Computed values

An O atom (bonded to 1 In, 1 Ga and 1 Zn at 1.83 to 2.06 Å) in amorphous InGaZnO4 (defect-free, quenched sample 6) was studied in HSE06 on r²SCAN geometries (remark: such values missed their lab check; a learned potential made the glass; the sign means little, as η is near 1), where its nuclear quadrupole coupling constant C_Q of ¹⁷O equals 5.78 MHz.